Task: estimate the r2SCAN+rVV10//rev-vdW-DF2 result for the reaction H2* → 2 H* on Mo(321) precovered with 2.4 (Cp) per nm² (1.67 nm² cell) (remark: the same calculation in rev-vdW-DF2 missed its lab check on clean surfaces' barriers; the layer has a lower arrangement that the search missed; the clean surface's cell may differ in width).
Answer: transition-state destabilization relative to the clean surface, both energies referenced to the gas (positive = less stable) 0.11 eV

Task: estimate the r2SCAN+rVV10//rev-vdW-DF2 result for CH3CH(CH3)OH(ads) → CH3C(CH3)OH(ads) + H(ads) on Ru(0001) with 1.3 nm⁻² of preadsorbed 2,3-dimethylbutadiene (1.59 nm² cell, dmbd: 2,3-dimethylbutadiene) (remark: the same calculation in rev-vdW-DF2 missed its lab check on clean surfaces' barriers; the clean surface's cell may differ in width).
Answer: transition-state destabilization relative to the clean surface, both energies referenced to the gas (positive = less stable) 0.14 eV

Q: What does rev-vdW-DF2 give for the reaction Ir(MeCp)(chd)* → Ir(chd)* + (MeCp)* on Ir(111) precovered with 5.6 NH per nm² (1.61 nm² cell, chd: 1,3-cyclohexadiene) (remark: this method missed its lab check on clean surfaces' barriers; the layer has a lower arrangement that the search missed; the search may have missed a lower arrangement of the layer; the clean surface's value is doubtful; DFT didn't follow the whole path; it binds differently on the clean surface)?
A: The transition-state destabilization relative to the clean surface, both energies referenced to the gas (positive = less stable) is 1.80 eV.

Task: estimate the rev-vdW-DF2 result for the reaction AlH3(N(CH3)3)* → AlH2(N(CH3)3)* + H* on Rh(111) precovered with 2.5 Me-amd per nm² (1.57 nm² cell, Me-amd: N,N'-dimethylacetamidinate) (remark: this method missed its lab check on clean surfaces' barriers; the clean surface's cell may differ in width).
Answer: transition-state destabilization relative to the clean surface, both energies referenced to the gas (positive = less stable) 0.89 eV